Computed values

Task: estimate the rVV10 result for Bi₂H₂ClI₃ (P3m1) (remark: without LO-TO splitting).
Answer: highest optical phonon frequency at Γ 739 cm-1

Q: What does LDA give for hafnium vanadium boride (HfV₂B₆) (P6/mmm)?
A: The volume per atom is 8.3 Å3/atom.

Task: estimate the PET-OMAD-S (machine-learned potential) result for RbCdP (P63/mmc).
Answer: lowest ω_opt(Γ) (< 0 if imaginary) 44.52 cm-1, orientation-averaged phonon thermal conductivity at 300 K 1.634 W m⁻¹ K⁻¹, phonon thermal conductivity κph in the plane normal to c at 300 K 1.954 W m⁻¹ K⁻¹, lattice contribution to the c-axis thermal conductivity at 300 K 0.992 W m⁻¹ K⁻¹ and isotopically pure lattice thermal conductivity κ_pure at 300 K, averaged over x, y and z 1.648 W m⁻¹ K⁻¹

Q: What does HSE give for NiCu3 (Pm-3m) (on the lattice of NiPt3) (remark: doubtful)?
A: The DOS within ~0.2 eV of EF is 0.200 states/eV per atom and the spin polarization near EF is 34.15 %.

Q: What does rev-vdW-DF2 give for Mg2ScPd3 (P4/mmm) (+3% uniaxial strain along [110]) (remark: doubtful)?
A: The strain energy Es is 5.817 meV/atom.

Q: What does N12 give for titanium aluminum carbide (Ti₃AlC) (Pm3̄m)?
A: The DOS within ~0.2 eV of EF is 0.576 states/eV per atom.

Q: What does HISS give for Cu3AsS4 (P-43m) (+1% uniaxial strain along [110])?
A: The strain energy Es is 0.542 meV/atom and the uniaxial tensile stress (negative in compression) is 0.987 GPa.

Q: What does HSE give for the Nb-V compound NbV₂ (I4₁/amd)?
A: The volume per atom is 14.8 Å3/atom.